Calculated properties

[RPBE//rev-vdW-DF2] Al(N(CH3)2)2(EtCp) adsorbed on Al/Ir-terminated IrAl(110) (remark: the same calculation in rev-vdW-DF2 missed its lab check): surface binding energy of the adsorbate, E_b (negative if bound) = -1.00 eV, energy of formation from Al(s), CH4(g), NH3(g) and H2(g) = 11.48 eV
[ωB97M-V//r2SCAN+rVV10] SiH2Cl2 on the bare (110) surface of rutile TiO2, adsorbed without dissociation, 0.87/nm² (remark: not checked against measurements; depends on the slab's thickness; at best metastable, as a reacted form is lower in r2SCAN+rVV10): adsorption energy, negative when adsorption is favourable = -0.90 eV
[r2SCAN+rVV10] adsorbed NF2 on hydroxylated alpha-Al2O3(0001), 15.3 bridging OH/nm², adsorbed without dissociation, 0.73/nm² (remark: not checked against measurements): adsorption energy, negative when adsorption is favourable = -0.25 eV
[RPA@PBEsol//r2SCAN+rVV10] MoF6 adsorption on chlorinated monoclinic HfO2(-111) bearing 2.3 μ1-Cl and 6.9 μ2-Cl per nm², adsorbed without dissociation, 0.76/nm² (remark: not checked against measurements): adsorption energy, negative when adsorption is favourable = -0.25 eV
[vdW-DF2] GaEt3 adsorbed on Ru(0001), with a full layer of H in fcc hollows, adsorbed without dissociation, 0.99/nm² (remark: not checked against measurements): adsorption energy, negative when adsorption is favourable = -0.69 eV
[RPBE-D3//r2SCAN+rVV10] CHF3 adsorbed on the clean m-ZrO2(-111) surface, adsorbed without dissociation, 0.75/nm² (remark: not checked against measurements): adsorption energy, negative when adsorption is favourable = -0.39 eV
[rev-vdW-DF2//r2SCAN+rVV10] acetylacetone (enol) adsorbed on hydroxylated wurtzite ZnO(0001), with 5.6 bridging OH per nm², adsorbed without dissociation, 0.92/nm² (remark: not checked against measurements; the slab has an unscreened polarization field; at best metastable, as a reacted form is lower in r2SCAN+rVV10; a bond of the surface opens): adsorption energy, negative when adsorption is favourable = -1.17 eV
[RPA+rSE@PBEsol//r2SCAN+rVV10] SiH4 adsorbed on Si(111), with one F on each top Si atom, coverage 0.87 per nm², intact (remark: not checked against measurements; an idealized termination): adsorption energy, negative when adsorption is favourable = -0.14 eV